First-principles data

a-InGaZnO₄ at a low density of 5.24 g/cm³, O atom (bonded to 2 Ga and 1 Zn; 2.56 Å from the defect) at an O vacancy holding one H (charge -1; as H on metal; the missing O was bonded to 1 Ga and 2 Zn; nearest metals Zn at 1.3 Å, Zn at 1.6 Å, Ga at 1.7 Å, In at 3.1 Å and Zn at 3.5 Å)
functional: HSE06 on r2SCAN geometries
remark: such values missed their lab check; a learned potential made the glass; metals trap two of the electrons, and in HSE06 such forms are almost never as stable as charge +1
¹⁷O C_Q: 5.53 MHz

amorphous ternary oxide containing indium and gallium in a mole ratio of 1 to 1, O atom (bonded to 3 In and 1 Ga at 1.87 to 2.61 Å), melt-quench model no. 3, without defects
functional: r2SCAN with semicore states
remark: such values missed their lab check; a learned potential made the glass
¹⁷O C_Q: 3.53 MHz

amorphous indium gallium zinc oxide with an atomic ratio of In:Ga:Zn = 3:1:2, O atom (bonded to 2 In, 1 Ga and 1 Zn at 1.88 to 2.27 Å), melt-quench model no. 4, without defects
functional: DFT-r2SCAN
remark: such values missed their lab check; a learned potential made the glass; the sign means little, as η is near 1
¹⁷O C_Q: -2.24 MHz
electric-field-gradient (EFG) asymmetry η: 0.92

amorphous In-Zn oxide (In:Zn = 2:1), O atom (bonded to 4 In at 2.12 to 2.27 Å), defect-free, quenched sample 1
functional: DFT-r2SCAN
remark: such values missed their lab check; a learned potential made the glass
¹⁷O C_Q: 1.88 MHz
electric-field-gradient (EFG) asymmetry η: 0.57

amorphous ternary oxide containing indium and zinc in a mole ratio of 1 to 2, O atom (bonded to 2 In and 2 Zn at 1.96 to 2.26 Å), melt-quench model no. 2, without defects
functional: LAK on r2SCAN geometries
remark: such values missed their lab check; a learned potential made the glass
¹⁷O C_Q: -2.93 MHz

amorphous indium gallium zinc oxide with an atomic ratio of In:Ga:Zn = 4:1:1, O atom (bonded to 2 In and 2 Ga; 3.69 Å from the defect) at an O vacancy (charge +2; the missing O was bonded to 3 In and 1 Zn; nearest metals Zn at 2.1 Å, In at 2.4 Å, In at 2.7 Å, In at 2.8 Å and Ga at 3.2 Å)
functional: HSE06 on r2SCAN geometries
remark: such values missed their lab check; a learned potential made the glass; includes a lasting rearrangement of the glass
¹⁷O C_Q: 3.61 MHz

amorphous ternary oxide containing indium and zinc in a mole ratio of 1 to 1, O atom (bonded to 2 In and 1 Zn; to 3 In and 1 Zn without the defect; 2.09 Å from the defect) at an O vacancy (charge +2; the missing O was bonded to 3 In and 1 Zn; nearest metals In at 2.1 Å, Zn at 2.5 Å, In at 2.6 Å, In at 2.6 Å and In at 3.5 Å)
functional: LAK on r2SCAN geometries
remark: such values missed their lab check; a learned potential made the glass; includes a lasting rearrangement of the glass
¹⁷O C_Q: 4.21 MHz

amorphous indium gallium zinc oxide with an atomic ratio of In:Ga:Zn = 2:2:1, O atom (bonded to 3 In and 1 Ga; 2.76 Å from the defect) at interstitial H (charge +1; as a hydroxyl; nearest metals Ga at 2.4 Å, Ga at 2.4 Å, In at 2.9 Å, In at 3.1 Å and Ga at 3.1 Å)
functional: LAK on r2SCAN geometries
remark: such values missed their lab check; a learned potential made the glass
¹⁷O C_Q: 2.58 MHz